* SbGa3Se4Te2 (Cm), +0.8% uniaxial strain along [100]: DFT-r2SCAN (remark: doubtful: the differences between the cells may be largely numerical noise or rounding) electron effective mass m* 0.57 mₑ
* GeTeF6 (#148), under 15 GPa: mTASK (remark: doubtful) electron effective mass m* 0.91 mₑ
* Sr2MgH6 (P-3m1): vdW-DF-cx electron effective mass m* 0.40 mₑ
* Cd4GeSiO8 (#10): GLLB-SC electron effective mass m* 0.24 mₑ
* C8H6Te2 (P21/c): r²SCAN+D3(BJ) (remark: doubtful: the result may have an error that comes from the set-up or the analysis) electron effective mass m* 3.56 mₑ
* BaYNaTe3 (Cmcm): DFT-PBEsol electron effective mass m* 0.46 mₑ
* AlCoSc2O6 (#146): DFT-r2SCAN electron effective mass m* 3.64 mₑ
* SnMgKRbTe4 (#89): DFT-PBEsol electron effective mass m* 0.35 mₑ
* Mg2HgZnTe4 (P3m1): WC electron effective mass m* 0.07 mₑ
* Ga2Si4O11 (#2), keeping the Al2Si4O11 lattice: rev-vdW-DF2 electron effective mass m* 0.49 mₑ
* SrMgBi4O8 (Cm): TASK electron effective mass m* 0.64 mₑ
* hexagonal CdTe, strained +2.4% in shear between [11-20] and [1-100]: DFT-PBEsol electron effective mass m* 0.06 mₑ; vs measured: unstrained CdTe (zincblende, F-43m): electron mass = 0.096 m_e (298 K)
* C10H7As3 (P-1): r²SCAN+D3(BJ) (remark: doubtful) electron effective mass m* 0.92 mₑ
* Mg7S5Se2 (#166), (0001) plane strained biaxially by -2.4%: mBJ electron effective mass m* 0.37 mₑ
* Ga3AlAg4Se8 (#5): DFT-HSE06 electron effective mass m* 0.13 mₑ
* Ti3Si5C8 (#156): AM05 electron effective mass m* 0.68 mₑ
* MgCd3Te4 (I-42m), +0.75% biaxial strain in the (110) plane: DFT-r2SCAN electron effective mass m* 0.12 mₑ
* RbNiO6I (P312), at 4.5 GPa: DFT (LDA) electron effective mass m* 1.80 mₑ
* C14H12F4I2N2 (#14): r²SCAN+D3(BJ) (remark: doubtful) electron effective mass m* 2.71 mₑ
* Ge2N2O (#36), strained +2.25% in shear between [100] and [010]: DFT (LDA) electron effective mass m* 0.32 mₑ
* HfCe2O6 (#164), [0001] axis strained uniaxially by -1%: DFT (LDA) (remark: doubtful) electron effective mass m* 3.86 mₑ
* calcite-type MnCO3, [0001] axis strained uniaxially by +2%: DFT (LDA) (remark: doubtful) electron effective mass m* 1.68 mₑ
* WSSe (P-6m2), +0.5% biaxial strain in the (0001) plane: r²SCAN+D3(BJ) electron effective mass m* 0.41 mₑ
* C16H28N2O2Hg (#5): r²SCAN+rVV10 electron effective mass m* 4.88 mₑ
* SnTiHfS6 (#156): r²SCAN+rVV10 electron effective mass m* 0.99 mₑ
* RbInBiH (R3m): DFT-HSE06 electron effective mass m* 0.03 mₑ
* Ba2NCl (#166): AM05 electron effective mass m* 0.58 mₑ
* InScYN3 (#44), uniaxial strain ∥ [001]: +1.5%, transverse dimensions constant: MS2 electron effective mass m* 0.41 mₑ
* MgCaSrPAs (#36), (100) plane strained biaxially by +2.4%: DFT-PBEsol electron effective mass m* 0.34 mₑ
* C5H7N11O6 (#2): HSE06+D3(BJ) (remark: doubtful: the cell isn't fully relaxed) electron effective mass m* 4.40 mₑ
* C16H10HgN4S4 (#5), (001) plane strained biaxially by -0.8%: rVV10 (remark: doubtful) electron effective mass m* 0.57 mₑ
* titanite-type CaGe2O5 (#15), under 8 GPa: DFT-r2SCAN electron effective mass m* 0.37 mₑ